DFT results

GGA-PBEsol predicts that the band of the Si-O stretch of OH bonded to Si (mixed with the motion of the slab's own bonds; the lower in wavenumber of 2 such; one mode per cell) at the reacting site before the step O-H* + O-MoOCl3* → (O)2MoOCl2* + HCl (earlier: MoOCl4 binds at O-H and loses Cl as HCl) on amorphous SiO2 with 4.1 OH per nm² (1.5 nm² cell) (remark: not checked against measurements; one small patch, and a learned potential made the glass) has an infrared intensity per cell for polarization perpendicular to the surface of 8.6 km/mol.